Compound	Case	Theory	Remark	Bulk-to-segregation-site energy difference for the solute, substitutional in bulk Al₃Sc as reference (negative = exothermic segregation) [eV]
ruthenium atom in place of scandium at the Σ5 [001](310) symmetric tilt grain boundary in L12 Al₃Sc	substituting on the most open Sc site, one solute atom per 1.06 nm²	DFT (r2SCAN)	not checked against measurements	-0.08